According to rev-vdW-DF2, 1,3-dimethylimidazol-2-ylidene adsorbed on bare TiN(100) (coverage 0.86 per nm², intact) has a shortest adsorbate–surface C–Ti distance of 2.32 angstrom.